{"compound": "wurtzite InN", "space_group": "P63mc", "system": "-2.25% biaxial strain in the (0001) plane", "method": "PET-OMat-S+D3(BJ) (machine-learned potential)", "strain energy [meV per atom]": 12.35, "average in-plane stress (tensile positive) [GPa]": -5.751}